Simulation summary

AuCu2Zn (Pmmm) by HSEsol -> D(E) averaged from about 0.4 eV below to about 0.4 eV above EF 0.233 states/eV per atom